First-principles data

GGA-PBEsol run on zirconium silicate (ZrSiO4) (No. 5) finished: calculated band gap = 4.98 eV [experimental value: ZrSiO4 (phase not stated): band gap 6.5 eV]
rSCAN run on orthorhombic indium monosulfide, (010) surface plane, film 5.3 angstroms in thickness finished: work function = 4.78 eV
MACE-MPA-0 (machine-learned potential) run on PbCd4S5 (No. 12) finished: average volume per atom = 22.0 Å³/atom
GGA-PBEsol run on ordered Cd0.25Hg0.75Te (No. 221) finished: near-Fermi-level density of states (DOS, window half-width ≈ 0.4 eV) = 0.459 states/eV per atom
GGA-PBE run on Al3In (I4/mmm), (100) surface, 10.5 Å film finished: work function = 4.25 eV
WC run on Al3Ga3AsP5 (Cm) finished: enthalpy of formation = -0.48 eV per atom
PET-OMAD-S (machine-learned potential) run on Ga2AlP3 (P3m1), (11-20) surface, 5.8 Å film finished: surface energy γ = 0.97 J/m2
GGA-PBE run on FeCo4 (C2/m), (100) surface, 7.1 Å film finished: near-Fermi-level density of states (DOS, window half-width ≈ 0.2 eV) = 0.966 states/eV per atom, spin polarisation near the Fermi level = -66.95 %, maximum spin magnetic moment on a single atom = 2.706 Bohr magnetons
HSE06@PBE run on ferroelectric LiNbO3 (R3c), (11-20) surface, 10.3 Å film finished: calculated Eg^dir = 5.119 eV [experimental value: bulk LiNbO3 (R3c): smallest direct gap 4.3 eV (single crystal, 298 K, direct transition)]
GGA-PBE run on ordered Hf0.5Zr0.5O2 (No. 88) (remark: doubtful: it includes the strain energy of another functional's geometry) finished: enthalpy of formation = -3.47 eV per atom
GGA-PBEsol run on ordered ZrSi0.5Ge0.5 (No. 31), (010) surface plane, film 21.0 angstroms in thickness finished: work function = 2.75 eV
LDA run on Sn2Si3C4Ge (Cm) finished: near-Fermi-level density of states (DOS, window half-width ≈ 0.4 eV) = 0.107 states/eV per atom